Si, Bi-N pair (Bi_Si–N_i), ground-state structure at each charge state q | HSE06 | ΔE_form at ε_vol = -1.5% (hydrostatic), q = +1, E_F at VBM 204 meV | ΔE_form at ε_vol = +1.5% (hydrostatic), q = +1, E_F at VBM -199 meV | strain-induced change in formation energy of the defect in charge state +1 with the Fermi level at the valence band maximum, most favourable orientation, (001) biaxial strain of -2% 102 meV | strain-induced change in formation energy of the defect in charge state +1 with the Fermi level at the valence band maximum, most favourable orientation, (001) biaxial strain of +2% -316 meV | E_form(ε = -1%) − E_form(ε = 0), uniaxial σ ∥ [110], q = +1, E_F = E_V, lowest-energy orientation 34 meV | E_form(ε = +1%) − E_form(ε = 0), uniaxial σ ∥ [110], q = +1, E_F = E_V, lowest-energy orientation -94 meV
amorphous In-Ga-Zn oxide (In:Ga:Zn = 10:1:1), In atom (bonded to 6 O; to 5 O without the defect; 2.84 Å from the defect) at two interstitial H from a split H2 (charge 0; as one H on metal and a hydroxyl; the metals nearest to either H are In at 1.9 Å, In at 2.0 Å, In at 2.5 Å, In at 2.6 Å and In at 2.7 Å) | HSE06 on r2SCAN geometries (remark: such values missed their lab check, which had only other elements; a learned potential made the glass) | ¹¹⁵In quadrupolar coupling constant C_Q 320 MHz
CoSi2 in Fm-3m, no. 225, F interstitial (F_i), HF/H2 atmosphere at 1 bar per gas, in the absence of compound formation | r2SCAN+rVV10 on rescaled r2SCAN geometries (remark: not checked against measurements) | log₁₀ solubility of F (F/host atomic ratio) at 100 °C -29.9 | log₁₀ solubility of F (F/host atomic ratio) at 400 °C -18.0 | log₁₀ solubility of F (F/host atomic ratio) at 800 °C -12.3
monoclinic ZrO2, substitutional Co on the Zr site (Co_Zr), charge 0, spin 5/2, about C1 symmetry, nucleus: O with 1 Co at 2.07 Å and 3 Zr at 2.16 to 2.28 Å, 2.07 Å from the atom with the most spin | HSE06 | integrated p spin density inside the atomic PAW sphere 0.099 electrons